Simulation summary

Task: estimate the MACE-MPA-0 (machine-learned potential) result for Ti5NbN6 [P-3m1].
Answer: C44 195.1 GPa, Poisson's ratio (Voigt–Reuss–Hill average) 0.248, aggregate compressional wave velocity VP 8.869 km/s, transverse elastic wave velocity in the polycrystal 5.133 km/s and elastic Debye temperature θD 794.1 K

Task: estimate the PET-MAD-S 1.6+D3(BJ) (machine-learned potential) result for GeSSe [P3m1].
Answer: C44 8.55 GPa

Q: What does PET-OMat-S (machine-learned potential) give for InGa2Sb3 [P3m1]?
A: The C44 is 19.13 GPa, the Poisson's ratio (Voigt–Reuss–Hill average) is 0.264, the theoretical Vickers hardness (Hv, empirical model) is 3.388 GPa, the aggregate compressional wave velocity VP is 3.626 km/s, the transverse elastic wave velocity in the polycrystal is 2.054 km/s and the elastic Debye temperature θD is 213.7 K.

Task: estimate the PET-MAD-S 1.6 (machine-learned potential) result for In3NPAs [P3m1].
Answer: C44 26.02 GPa, Poisson's ratio (Voigt–Reuss–Hill average) 0.319, theoretical Vickers hardness (Hv, empirical model) 4.647 GPa, aggregate compressional wave velocity VP 4.542 km/s, transverse elastic wave velocity in the polycrystal 2.341 km/s and elastic Debye temperature θD 274.9 K

Task: estimate the optB88-vdW result for SiGe [R-3m] (on the lattice of SiSn).
Answer: C44 32.04 GPa

Q: What does DFT (r2SCAN) give for B2 HfRu [Pm-3m]?
A: The C44 is 87.74 GPa, the Poisson's ratio (Voigt–Reuss–Hill average) is 0.279, the aggregate compressional wave velocity VP is 5.092 km/s, the transverse elastic wave velocity in the polycrystal is 2.818 km/s and the elastic Debye temperature θD is 365.2 K.

Task: estimate the MACE-MPA-0 (machine-learned potential) result for the tungsten titanium silicide WTiSi2 [P-6m2].
Answer: C44 97.76 GPa, Poisson's ratio (Voigt–Reuss–Hill average) 0.372, aggregate compressional wave velocity VP 4.794 km/s, transverse elastic wave velocity in the polycrystal 2.165 km/s and elastic Debye temperature θD 297.0 K

Task: estimate the PET-OMat-S+D3(BJ) (machine-learned potential) result for TiSn2S3Se3 [P3m1].
Answer: C44 10.62 GPa and Poisson's ratio (Voigt–Reuss–Hill average) 0.276